crystal, symmetry, method, atomic volume [A^3/atom]
Fe4Co3Pt, P4/mmm, PBE, 12